| Compound | Symmetry | Method | Result |
|---|---|---|---|
| Nd2Zn17 intermetallic | R-3m | r2SCAN | stiffness coefficient c11 177 GPa; stiffness coefficient c12 56.7 GPa; stiffness coefficient c13 43.0 GPa; stiffness coefficient c33 188 GPa; stiffness coefficient c44 61.3 GPa; stiffness coefficient c14 -2.1 GPa |
| strontium rhodium boride SrRh2B2 | I4/mmm | r2SCAN | stiffness coefficient c11 267 GPa; stiffness coefficient c12 107 GPa; stiffness coefficient c13 31.7 GPa; stiffness coefficient c33 125 GPa; stiffness coefficient c44 35.5 GPa; stiffness coefficient c66 143 GPa |
| BaFeBP2O9 | P-1 | r2SCAN+U | stiffness coefficient c45 -6.7 GPa; stiffness coefficient c46 -6.8 GPa; stiffness coefficient c56 -1.6 GPa |
| sodium neodymium tungsten oxide Na5NdW4O16 | I41/a | r2SCAN | stiffness coefficient c11 87.3 GPa; stiffness coefficient c12 35.8 GPa; stiffness coefficient c13 38.6 GPa; stiffness coefficient c33 80.7 GPa; stiffness coefficient c44 21.9 GPa; stiffness coefficient c66 20.2 GPa |
| CoTe6O13 | P-1 | r2SCAN+U | stiffness coefficient c45 -0.6 GPa; stiffness coefficient c46 4.2 GPa; stiffness coefficient c56 9.8 GPa |
| magnesium nickel manganese oxide Mg14NiMnO16 | Pmmm | r2SCAN+U | stiffness coefficient c44 144 GPa; stiffness coefficient c55 145 GPa; stiffness coefficient c66 145 GPa |
| Ca3Mg7Zn4 intermetallic | C2/m | r2SCAN | stiffness coefficient c11 61.4 GPa; stiffness coefficient c12 35.9 GPa; stiffness coefficient c13 20.5 GPa; stiffness coefficient c22 52.0 GPa; stiffness coefficient c23 37.0 GPa; stiffness coefficient c33 59.0 GPa |
| LiSr3As2H | Pnma | r2SCAN | stiffness coefficient c44 32.2 GPa; stiffness coefficient c55 34.2 GPa; stiffness coefficient c66 33.8 GPa |